Q: What does r2SCAN+U, with Eu²⁺ and U = 5 eV give for Eu2TeCl2 (P-3m1)?
A: The bottom of the unoccupied 4f states (r2SCAN+U) is 9.7 eV and the top of the occupied 4f states (r2SCAN+U) is -0.5 eV.